First-principles data

- InGaZnO$_4$ in a low-density amorphous state at 4.75 g/cm³, Zn atom (bonded to 3 O; 3.82 Å from the defect) at interstitial H (charge -1; as H on metal; nearest metals Ga at 1.6 Å, In at 2.2 Å, Zn at 3.5 Å, Zn at 3.8 Å and In at 4.0 Å): r²SCAN (remark: such values missed their lab check; a learned potential made the glass; usually not the lowest form at this charge) ⁶⁷Zn quadrupole coupling C_Q (eQV_zz/h) 51.3 MHz, quadrupolar asymmetry parameter η$_Q$ 0.47
- non-crystalline Ga-Zn oxide of metal composition Ga:Zn = 1:2, Zn atom (neighbours O at 1.94, 1.99 and 2.01 Å; H at 1.69 Å; nearest metal Zn at 2.59 Å; 1.69 Å from the defect) at interstitial H (charge -1; as H on metal; nearest metals Zn at 1.7 Å, Zn at 1.7 Å, Zn at 2.6 Å, Ga at 2.6 Å and Zn at 3.4 Å): r²SCAN (remark: such values missed their lab check; a learned potential made the glass; usually not the lowest form at this charge; the sign means little, as η is near 1) ⁶⁷Zn quadrupole coupling C_Q (eQV_zz/h) 16.8 MHz, quadrupolar asymmetry parameter η$_Q$ 0.94
- amorphous oxide with a metal composition of In:Ga:Zn = 1:3:2, Zn atom (bonded to 4 O; 2.44 Å from the defect) at interstitial H (charge +1; as a hydroxyl; nearest metals Ga at 2.3 Å, Zn at 2.4 Å, Ga at 3.3 Å, Zn at 3.3 Å and Zn at 3.4 Å): HSE06 on r2SCAN geometries (remark: such values missed their lab check; a learned potential made the glass) ⁶⁷Zn quadrupole coupling C_Q (eQV_zz/h) 27.2 MHz
- amorphous oxide with a metal composition of In:Ga:Zn = 5:1:6, Zn atom (bonded to 4 O; 3.09 Å from the defect) at an O vacancy holding one H (charge -1; as H on metal; the missing O was bonded to 1 In and 3 Zn; nearest metals Zn at 1.6 Å, Zn at 1.8 Å, In at 2.0 Å, Zn at 2.2 Å and Zn at 3.1 Å): r²SCAN (remark: such values missed their lab check; a learned potential made the glass; it may ionize in a larger cell; metals trap two of the electrons, and in HSE06 such forms are almost never as stable as charge +1) ⁶⁷Zn quadrupole coupling C_Q (eQV_zz/h) -16.9 MHz, quadrupolar asymmetry parameter η$_Q$ 0.57
- amorphous oxide with a metal composition of In:Ga:Zn = 3:1:2, Zn atom (bonded to 4 O at 1.91 to 2.02 Å), no defects, quench #5: r2SCAN with semicore states (remark: such values missed their lab check; a learned potential made the glass) ⁶⁷Zn quadrupole coupling C_Q (eQV_zz/h) 29.8 MHz
- amorphous oxide with a metal composition of In:Ga:Zn = 1:1:2, Zn atom (bonded to 4 O; 3.19 Å from the defect) at interstitial H (charge -1; as H on metal; nearest metals Ga at 1.6 Å, Ga at 2.4 Å, In at 2.4 Å, Zn at 2.5 Å and Zn at 3.2 Å): r²SCAN (remark: such values missed their lab check; a learned potential made the glass; usually not the lowest form at this charge) ⁶⁷Zn quadrupole coupling C_Q (eQV_zz/h) 21.2 MHz, quadrupolar asymmetry parameter η$_Q$ 0.30
- non-crystalline In-Zn oxide of metal composition In:Zn = 1:1, Zn atom (bonded to 4 O; 3.02 Å from the defect) at an O vacancy (charge 0; the missing O was bonded to 1 In and 3 Zn; nearest metals Zn at 1.4 Å, Zn at 1.8 Å, Zn at 1.9 Å, In at 2.3 Å and Zn at 3.0 Å): HSE06 on r2SCAN geometries (remark: such values missed their lab check; a learned potential made the glass) ⁶⁷Zn quadrupole coupling C_Q (eQV_zz/h) 23.1 MHz
- non-crystalline In-Zn oxide of metal composition In:Zn = 1:3, Zn atom (neighbours O at 1.90, 1.93 and 1.96 Å; nearest metal Zn at 2.83 Å; 2.27 Å from the defect) at an O vacancy (charge +2; the missing O was bonded to 1 In and 3 Zn; nearest metals Zn at 2.1 Å, In at 2.2 Å, Zn at 2.3 Å, Zn at 2.4 Å and In at 3.4 Å): LAK on r2SCAN geometries (remark: such values missed their lab check; a learned potential made the glass; includes a lasting rearrangement of the glass) ⁶⁷Zn quadrupole coupling C_Q (eQV_zz/h) 50.0 MHz, quadrupolar asymmetry parameter η$_Q$ 0.18